Relaxed structures from a DFT study of Cr on Si's site at the 30° Shockley partial in Si (Fd-3m)

They can include metastable forms and reference structures, such as a clean host or a free molecule. Learned potentials proposed many of the starting structures, and made any amorphous part.

The defect in the perfect supercell (CrSi575, net moment 4 μB), relaxed in r2SCAN:
576
Lattice="20.0042 -18.8602 0 20.0042 18.8602 0 0 0 15.3993" pbc="T T T"
Si 20.003 -16.502 0
Si 22.226 -15.716 0
Si 15.558 -13.361 0
Si 22.226 -13.359 0.001
Si 17.781 -12.574 0
Si 24.449 -12.573 0.001
Si 11.114 -10.217 0
Si 17.782 -10.216 0
Si 24.447 -10.215 0.001
Si 13.336 -9.43 0
Si 20.004 -9.429 0
Si 26.668 -9.422 0.007
Si 13.336 -7.072 0
Si 20.006 -7.072 0
Si 8.89 -6.286 0
Si 15.559 -6.286 0
Si 22.229 -6.286 0
Si 8.891 -3.929 0
Si 15.559 -3.928 0
Si 22.229 -3.928 0
Si 28.898 -3.931 0
Si 4.445 -3.142 0
Si 11.113 -3.143 0
Si 17.782 -3.143 0
Si 24.451 -3.143 0
Si 4.446 -0.785 0
Si 11.114 -0.785 0
Si 17.782 -0.786 0
Si 24.451 -0.786 0
Si 31.118 -0.795 -0.001
Si 37.785 -0.786 0
Si -0.001 0 0
Si 6.669 0.002 0
Si 13.336 0.001 0
Si 20.005 0 0
Si 26.674 0 0
Si 6.669 2.36 0.001
Si 13.336 2.359 0
Si 20.005 2.358 0
Si 26.673 2.357 0
Si 33.34 2.353 -0.001
Si 8.893 3.147 0.001
Si 22.228 3.144 0
Si 28.896 3.141 0
Si 35.562 3.142 0
Si 8.893 5.506 0.002
Si 22.227 5.502 0
Si 28.895 5.499 0
Si 17.782 6.29 -0.001
Si 24.45 6.288 0
Si 31.118 6.286 0
Si 24.449 8.645 0
Si 20.003 9.433 -0.001
Si 26.672 9.431 0
Si 20.002 11.791 0
Si 26.672 11.788 0
Si 22.226 12.575 0
Si 22.226 14.932 0
Si 17.779 15.717 0
Si 13.375 9.438 0.067
Si 18.892 -15.716 1.925
Si 18.892 -13.359 1.925
Si 25.561 -13.358 1.925
Si 14.447 -12.574 1.925
Si 21.115 -12.573 1.925
Si 14.448 -10.216 1.925
Si 21.115 -10.215 1.925
Si 27.788 -10.213 1.925
Si 10.002 -9.43 1.925
Si 16.67 -9.43 1.925
Si 23.338 -9.428 1.926
Si 30.008 -9.413 1.924
Si 10.002 -7.072 1.925
Si 16.671 -7.072 1.925
Si 23.342 -7.071 1.924
Si 30.008 -7.058 1.923
Si 12.225 -6.286 1.925
Si 18.894 -6.287 1.925
Si 25.567 -6.286 1.921
Si 32.233 -6.288 1.901
Si 5.556 -3.929 1.925
Si 12.225 -3.929 1.925
Si 18.894 -3.929 1.924
Si 25.563 -3.929 1.925
Si 32.228 -3.931 1.924
Si 7.779 -3.143 1.925
Si 14.447 -3.142 1.925
Si 21.116 -3.143 1.925
Si 27.786 -3.143 1.923
Si 34.45 -3.145 1.923
Si 1.111 -0.785 1.925
Si 7.779 -0.786 1.925
Si 14.448 -0.785 1.925
Si 21.117 -0.785 1.925
Si 27.785 -0.786 1.925
Si 34.451 -0.788 1.925
Si 3.333 0 1.925
Si 10.002 0 1.925
Si 16.67 0.001 1.924
Si 23.339 0 1.925
Si 30.008 -0.002 1.924
Si 36.673 0 1.925
Si 3.334 2.358 1.925
Si 10.002 2.357 1.926
Si 16.67 2.36 1.923
Si 23.339 2.358 1.925
Si 30.007 2.356 1.925
Si 36.674 2.357 1.925
Si 5.556 3.145 1.925
Si 12.222 3.147 1.923
Si 18.893 3.144 1.925
Si 25.562 3.144 1.925
Si 32.229 3.141 1.924
Si 12.222 5.506 1.924
Si 18.893 5.502 1.924
Si 25.561 5.501 1.925
Si 32.229 5.499 1.925
Si 7.78 6.29 1.926
Si 14.452 6.266 1.933
Si 21.116 6.288 1.925
Si 27.784 6.286 1.924
Si 21.114 8.646 1.924
Si 27.784 8.644 1.925
Si 16.678 9.438 1.925
Si 23.337 9.431 1.924
Si 16.658 11.795 1.916
Si 23.337 11.789 1.925
Si 18.886 12.574 1.923
Si 25.56 12.574 1.925
Si 18.891 14.932 1.924
Si 21.114 15.717 1.925
Si 14.472 8.615 1.966
Si 20.004 -16.502 3.85
Si 22.227 -15.716 3.85
Si 15.559 -13.359 3.85
Si 22.227 -13.358 3.85
Si 24.45 -12.572 3.85
Si 11.114 -10.216 3.85
Si 24.452 -10.214 3.849
Si 13.336 -9.43 3.85
Si 26.675 -9.426 3.85
Si 13.336 -7.072 3.85
Si 20.006 -7.072 3.85
Si 26.674 -7.069 3.85
Si 8.89 -6.287 3.85
Si 15.559 -6.286 3.85
Si 22.229 -6.286 3.849
Si 28.896 -6.282 3.85
Si 8.89 -3.929 3.85
Si 15.559 -3.928 3.85
Si 22.228 -3.928 3.85
Si 28.896 -3.926 3.85
Si 35.561 -3.927 3.849
Si 4.445 -3.143 3.85
Si 11.113 -3.143 3.85
Si 17.782 -3.144 3.849
Si 24.451 -3.143 3.849
Si 31.119 -3.144 3.849
Si 4.445 -0.785 3.85
Si 11.113 -0.786 3.85
Si 17.783 -0.786 3.848
Si 24.451 -0.785 3.85
Si 31.118 -0.786 3.85
Si 37.785 -0.785 3.85
Si 0 0.001 3.85
Si 6.668 0 3.85
Si 13.335 0.002 3.849
Si 20.005 0 3.85
Si 26.673 0.001 3.849
Si 33.34 -0.001 3.849
Si 13.335 2.36 3.849
Si 20.005 2.358 3.85
Si 26.673 2.358 3.85
Si 33.34 2.357 3.85
Si 22.228 3.144 3.85
Si 28.895 3.143 3.85
Si 35.563 3.143 3.85
Si 22.227 5.502 3.849
Si 28.895 5.501 3.85
Si 24.45 6.288 3.85
Si 31.118 6.286 3.85
Si 11.112 8.647 3.848
Si 24.449 8.645 3.849
Si 26.672 9.43 3.85
Si 13.333 11.796 3.839
Si 20 11.79 3.849
Si 26.672 11.788 3.85
Si 15.556 12.575 3.848
Si 22.224 12.574 3.849
Si 22.226 14.932 3.85
Si 17.78 15.717 3.849
Si 17.781 -12.573 3.85
Si 17.782 -10.215 3.85
Si 20.005 -9.429 3.85
Si 6.668 2.358 3.85
Si 8.89 3.144 3.85
Si 15.561 3.136 3.853
Si 8.89 5.502 3.85
Si 15.564 5.491 3.858
Si 11.112 6.29 3.85
Si 17.783 6.287 3.85
Si 17.784 8.646 3.852
Si 13.332 9.438 3.856
Si 20.006 9.432 3.85
Si 18.893 -15.716 5.775
Si 18.893 -13.359 5.775
Si 25.561 -13.358 5.775
Si 14.447 -12.573 5.775
Si 21.116 -12.572 5.775
Si 14.448 -10.216 5.775
Si 21.117 -10.215 5.775
Si 27.784 -10.214 5.775
Si 10.002 -9.43 5.775
Si 16.67 -9.429 5.775
Si 23.341 -9.428 5.775
Si 30.005 -9.425 5.775
Si 10.002 -7.073 5.775
Si 16.671 -7.072 5.775
Si 23.34 -7.071 5.775
Si 30.007 -7.067 5.775
Si 12.225 -6.287 5.775
Si 18.894 -6.286 5.775
Si 25.562 -6.285 5.775
Si 32.231 -6.287 5.775
Si 5.556 -3.929 5.775
Si 12.225 -3.929 5.775
Si 18.893 -3.928 5.775
Si 25.562 -3.927 5.775
Si 32.228 -3.929 5.775
Si 7.779 -3.143 5.775
Si 14.447 -3.142 5.775
Si 21.116 -3.143 5.775
Si 27.784 -3.141 5.775
Si 34.451 -3.143 5.775
Si 1.111 -0.785 5.775
Si 7.779 -0.785 5.775
Si 14.447 -0.784 5.775
Si 21.116 -0.785 5.775
Si 27.784 -0.784 5.775
Si 34.451 -0.786 5.775
Si 3.333 0.001 5.775
Si 10.002 0 5.775
Si 16.672 -0.005 5.775
Si 23.339 0 5.775
Si 30.007 0 5.775
Si 36.674 0 5.775
Si 16.674 2.35 5.775
Si 3.334 2.358 5.775
Si 10.002 2.358 5.775
Si 23.339 2.358 5.775
Si 30.006 2.358 5.775
Si 36.674 2.358 5.775
Si 5.556 3.144 5.775
Si 12.224 3.145 5.775
Si 18.894 3.143 5.775
Si 25.561 3.144 5.775
Si 32.229 3.143 5.775
Si 12.224 5.503 5.775
Si 18.895 5.501 5.775
Si 25.561 5.502 5.775
Si 32.229 5.501 5.775
Si 7.779 6.289 5.775
Si 14.447 6.287 5.775
Si 21.117 6.288 5.775
Si 27.784 6.287 5.775
Si 14.45 8.645 5.775
Si 21.117 8.645 5.775
Si 27.783 8.644 5.775
Si 16.671 9.434 5.775
Si 23.339 9.431 5.775
Si 16.667 11.791 5.775
Si 23.336 11.789 5.775
Si 18.89 12.575 5.775
Si 25.559 12.574 5.775
Si 18.891 14.932 5.775
Si 21.114 15.717 5.775
Si 20.004 -16.502 7.7
Si 22.227 -15.716 7.7
Si 15.559 -13.359 7.7
Si 22.227 -13.358 7.7
Si 17.781 -12.573 7.7
Si 24.45 -12.572 7.7
Si 11.114 -10.216 7.7
Si 17.782 -10.215 7.699
Si 24.452 -10.214 7.7
Si 13.336 -9.43 7.7
Si 20.005 -9.429 7.699
Si 26.675 -9.426 7.7
Si 13.336 -7.072 7.7
Si 20.006 -7.072 7.7
Si 26.674 -7.069 7.7
Si 8.89 -6.287 7.7
Si 15.559 -6.286 7.7
Si 22.229 -6.286 7.7
Si 28.896 -6.282 7.7
Si 8.89 -3.929 7.7
Si 15.559 -3.928 7.7
Si 22.228 -3.928 7.7
Si 28.896 -3.926 7.7
Si 35.561 -3.927 7.701
Si 4.445 -3.143 7.7
Si 11.113 -3.143 7.7
Si 17.782 -3.144 7.701
Si 24.451 -3.143 7.7
Si 31.119 -3.144 7.701
Si 4.445 -0.785 7.7
Si 11.113 -0.786 7.7
Si 17.783 -0.786 7.701
Si 24.451 -0.785 7.7
Si 31.118 -0.786 7.7
Si 37.785 -0.785 7.7
Si -0.001 0.001 7.7
Si 6.668 0 7.7
Si 13.335 0.002 7.7
Si 20.005 0 7.7
Si 26.673 0.001 7.7
Si 33.34 -0.001 7.7
Si 6.668 2.358 7.7
Si 13.335 2.36 7.7
Si 20.005 2.358 7.7
Si 26.673 2.358 7.7
Si 33.34 2.357 7.7
Si 8.89 3.144 7.7
Si 15.561 3.136 7.696
Si 22.228 3.144 7.7
Si 28.895 3.143 7.7
Si 35.563 3.143 7.7
Si 8.89 5.502 7.699
Si 15.564 5.491 7.692
Si 22.227 5.502 7.7
Si 28.895 5.501 7.7
Si 11.112 6.29 7.699
Si 17.783 6.287 7.699
Si 24.45 6.288 7.7
Si 31.118 6.286 7.7
Si 11.112 8.647 7.702
Si 17.784 8.646 7.698
Si 24.449 8.645 7.7
Si 13.332 9.438 7.694
Si 20.006 9.432 7.699
Si 26.672 9.43 7.7
Si 13.333 11.796 7.711
Si 20 11.79 7.701
Si 26.672 11.788 7.7
Si 15.556 12.575 7.702
Si 22.224 12.574 7.7
Si 22.226 14.932 7.7
Si 17.78 15.717 7.7
Si 18.892 -15.716 9.624
Si 18.892 -13.359 9.624
Si 25.561 -13.358 9.624
Si 14.447 -12.574 9.625
Si 21.115 -12.573 9.624
Si 14.448 -10.216 9.625
Si 21.115 -10.215 9.624
Si 27.788 -10.213 9.625
Si 10.002 -9.43 9.625
Si 16.67 -9.43 9.624
Si 23.338 -9.428 9.623
Si 30.008 -9.413 9.626
Si 10.002 -7.072 9.625
Si 16.671 -7.072 9.625
Si 23.342 -7.071 9.626
Si 30.008 -7.058 9.626
Si 12.225 -6.286 9.625
Si 18.894 -6.287 9.625
Si 25.567 -6.286 9.628
Si 32.232 -6.288 9.649
Si 5.556 -3.929 9.624
Si 12.225 -3.929 9.625
Si 18.894 -3.929 9.625
Si 25.563 -3.929 9.625
Si 32.228 -3.931 9.626
Si 7.779 -3.143 9.624
Si 14.447 -3.142 9.625
Si 21.116 -3.143 9.625
Si 27.786 -3.143 9.626
Si 34.45 -3.145 9.627
Si 1.111 -0.785 9.625
Si 7.779 -0.786 9.624
Si 14.448 -0.785 9.625
Si 21.117 -0.785 9.625
Si 27.785 -0.785 9.624
Si 34.451 -0.788 9.625
Si 3.333 0 9.624
Si 10.002 0 9.624
Si 16.67 0.001 9.626
Si 23.339 0 9.625
Si 30.008 -0.002 9.625
Si 36.673 0 9.625
Si 3.334 2.358 9.625
Si 10.002 2.357 9.624
Si 16.67 2.36 9.626
Si 23.339 2.358 9.625
Si 30.007 2.356 9.625
Si 36.674 2.357 9.624
Si 5.556 3.145 9.624
Si 12.222 3.147 9.626
Si 18.893 3.144 9.625
Si 25.562 3.144 9.625
Si 32.229 3.141 9.625
Si 12.222 5.506 9.626
Si 18.893 5.502 9.625
Si 25.561 5.501 9.625
Si 32.229 5.499 9.625
Si 7.78 6.29 9.624
Si 14.452 6.266 9.617
Si 21.116 6.288 9.625
Si 27.784 6.286 9.625
Si 14.472 8.615 9.584
Si 21.114 8.646 9.626
Si 27.784 8.644 9.625
Si 16.678 9.438 9.624
Si 23.337 9.431 9.625
Si 16.658 11.795 9.633
Si 23.337 11.789 9.625
Si 18.886 12.574 9.627
Si 25.56 12.574 9.624
Si 18.891 14.932 9.626
Si 21.114 15.717 9.625
Si 20.003 -16.502 11.549
Si 22.226 -15.716 11.549
Si 15.558 -13.361 11.55
Si 22.226 -13.359 11.549
Si 17.781 -12.573 11.549
Si 24.449 -12.573 11.549
Si 11.114 -10.217 11.55
Si 17.781 -10.216 11.549
Si 24.447 -10.215 11.549
Si 13.336 -9.43 11.55
Si 20.004 -9.429 11.549
Si 26.668 -9.423 11.542
Si 13.336 -7.072 11.549
Si 20.006 -7.072 11.55
Si 8.89 -6.286 11.55
Si 15.559 -6.286 11.55
Si 22.229 -6.286 11.55
Si 8.891 -3.929 11.549
Si 15.559 -3.928 11.549
Si 22.229 -3.928 11.55
Si 28.898 -3.931 11.549
Si 4.445 -3.142 11.549
Si 11.113 -3.143 11.55
Si 17.782 -3.143 11.55
Si 24.451 -3.143 11.55
Si 4.446 -0.785 11.549
Si 11.114 -0.785 11.55
Si 17.782 -0.786 11.55
Si 24.451 -0.786 11.549
Si 37.785 -0.786 11.55
Si -0.001 0 11.549
Si 6.669 0.002 11.549
Si 13.336 0.001 11.549
Si 20.005 0 11.55
Si 26.674 0 11.55
Si 6.669 2.36 11.549
Si 13.336 2.359 11.549
Si 20.005 2.358 11.55
Si 26.673 2.357 11.55
Si 8.893 3.147 11.549
Si 22.228 3.144 11.55
Si 35.562 3.142 11.55
Si 8.893 5.506 11.548
Si 22.227 5.502 11.55
Si 28.895 5.499 11.55
Si 24.45 6.288 11.55
Si 31.118 6.286 11.55
Si 24.449 8.645 11.55
Si 13.375 9.438 11.483
Si 26.672 9.431 11.55
Si 20.002 11.791 11.55
Si 26.672 11.788 11.549
Si 22.226 12.575 11.549
Si 22.226 14.933 11.549
Si 17.779 15.717 11.55
Si 26.687 -7.065 11.554
Si 28.916 -6.287 11.564
Si 35.562 -3.931 11.551
Si 31.123 -3.16 11.558
Si 31.119 -0.795 11.55
Si 33.34 -0.007 11.551
Si 33.34 2.353 11.55
Si 15.558 3.146 11.552
Si 28.896 3.141 11.55
Si 15.559 5.506 11.553
Si 11.118 6.299 11.557
Si 17.782 6.29 11.55
Si 17.779 8.647 11.553
Si 11.117 8.665 11.554
Si 20.003 9.433 11.551
Si 13.306 11.823 11.6
Si 15.535 12.573 11.559
Si 18.892 -15.717 13.474
Si 18.893 -13.359 13.474
Si 25.551 -13.369 13.474
Si 14.447 -12.574 13.474
Si 21.115 -12.573 13.474
Si 14.447 -10.216 13.474
Si 21.116 -10.215 13.474
Si 27.736 -10.245 13.474
Si 10.002 -9.43 13.474
Si 16.67 -9.43 13.474
Si 23.338 -9.428 13.474
Si 29.929 -9.422 13.474
Si 10.002 -7.072 13.474
Si 16.671 -7.072 13.474
Si 23.342 -7.07 13.474
Si 30.066 -7.036 13.474
Si 12.225 -6.286 13.475
Si 18.894 -6.286 13.474
Si 25.566 -6.285 13.475
Si 5.556 -3.928 13.474
Si 12.225 -3.929 13.474
Si 18.894 -3.929 13.474
Si 25.564 -3.928 13.474
Si 32.229 -3.932 13.475
Si 34.442 -3.159 13.474
Si 7.779 -3.142 13.474
Si 14.447 -3.143 13.474
Si 21.116 -3.143 13.474
Si 27.788 -3.144 13.474
Si 1.11 -0.786 13.474
Si 7.779 -0.785 13.474
Si 14.448 -0.785 13.474
Si 21.117 -0.785 13.474
Si 27.785 -0.787 13.474
Si 34.451 -0.795 13.474
Si 3.332 -0.002 13.474
Si 10.002 0.001 13.474
Si 16.671 0 13.474
Si 23.339 0 13.474
Si 30.009 -0.007 13.474
Si 36.673 -0.001 13.474
Si 3.33 2.354 13.474
Si 10.002 2.359 13.474
Si 16.671 2.357 13.474
Si 23.339 2.358 13.474
Si 30.007 2.353 13.474
Si 36.674 2.356 13.474
Si 5.552 3.137 13.474
Si 12.225 3.143 13.475
Si 18.893 3.144 13.475
Si 25.562 3.144 13.474
Si 32.229 3.14 13.474
Si 12.225 5.501 13.474
Si 18.894 5.502 13.474
Si 25.561 5.501 13.474
Si 32.229 5.499 13.474
Si 7.77 6.266 13.475
Si 14.439 6.299 13.474
Si 21.116 6.288 13.474
Si 27.784 6.286 13.474
Si 21.115 8.646 13.474
Si 27.784 8.644 13.474
Si 14.442 8.665 13.475
Si 16.668 9.447 13.475
Si 23.338 9.432 13.474
Cr 12.225 10.714 13.475
Si 16.667 11.802 13.474
Si 23.337 11.789 13.474
Si 18.891 12.577 13.474
Si 25.56 12.574 13.475
Si 18.892 14.933 13.474
Si 21.114 15.717 13.474
Si 13.307 11.823 15.349
Si 26.687 -7.065 15.395
Si 28.916 -6.287 15.384
Si 35.562 -3.931 15.398
Si 31.123 -3.16 15.391
Si 33.34 -0.007 15.398
Si 15.558 3.146 15.396
Si 15.559 5.506 15.396
Si 11.118 6.299 15.392
Si 17.779 8.647 15.396
Si 11.117 8.666 15.395
Si 15.535 12.573 15.389
